According to r2SCAN, Ca3In6Bi2Sb (C2/m, monoclinic) has an average distance from Bi to its 12 nearest neighbors of 3.411 Å and an average distance from Sb to its 12 nearest neighbors of 3.392 Å.
According to HSE03, CaInGe (C2/m, monoclinic) has a calculated E_g of 0.00 eV.
According to r2SCAN, VSiGe (P3212, trigonal) has a cell volume per atom of 13.4 Å³/atom.
According to PBEsol, NiAs-type CrTe (P63/mmc) has a magnetic moment of 1.70 Bohr magnetons per atom. As measured, it has a saturation moment per atom of 1.2 μB.
At the r2SCAN level, Cu4Si (I-42m) shows a ρ_calc of 7.148 g/cm^3, a mean nearest-neighbour distance of 2.282 Å, an a-axis length of 4.976 Å, a unit-cell parameter c of 5.298 Å and a ⟨d_NN⟩ (Cu site, 2-fold coordination) of 2.294 Å. Measurements on Cu4Si (phase not stated) find a density of 7.53 g/cm³.
At the MS1 level, TiSi5C6 (R3) shows a cell volume per atom of 10.9 Å³/atom.
At the LDA (VWN) level, PtCo2Cu3 (P-6m2, hexagonal) shows a density of states within about 0.2 eV of the Fermi energy of 0.957 states/eV per atom, a spin polarisation in the vicinity of the Fermi level of -63.23 % and a maximum site-projected spin moment of 1.621 μB.
According to MACE-MPA-0 (machine-learned potential), TiPtZnIn (F-43m, cubic) (on the lattice of TiNiZnIn) (remark: without LO-TO splitting) has a highest optical phonon frequency at Γ of 227 1/cm.